Calculated properties

With r2SCAN molecular dynamics, we obtain for the recoil ejection of ZnBr from the surface of initially clean amorphous InGaZnO4 in which O is replaced by 2 Br, 0.9 per square nanometre (outward-normal kick to the whole ZnBr group incl. shared ligands, 2 Zn-O, 1 Zn-Br and 1 Br-Zn bonds to the surface, Zn 1.53 Å below the highest atom, 1.16 nm² cell, 0 K, one trajectory, 12.58 eV recoil) (remark: a learned potential made the glass) a sphere-integrated magnetic moment on the ZnBr fragment after 14.11 fs of 0.00 μ_B, a sphere-integrated magnetic moment on the ZnBr fragment after 25.51 fs of 0.00 μ_B, a sphere-integrated magnetic moment on the ZnBr fragment after 39.84 fs of 0.00 μ_B, a sphere-integrated magnetic moment on the ZnBr fragment after 55.27 fs of 0.00 μ_B, a sphere-integrated magnetic moment on the ZnBr fragment after 71.54 fs of 0.00 μ_B and a sphere-integrated magnetic moment on the ZnBr fragment after 88.47 fs of 0.00 μ_B.